{"compound": "K₂PtSeS", "space_group": "Pmmm", "system": "(001) plane strained biaxially by -2.4%", "method": "DFT (LDA)", "strain energy per atom [meV per atom]": 10.56, "average in-plane normal stress (+ tensile, − compressive) [GPa]": -2.976}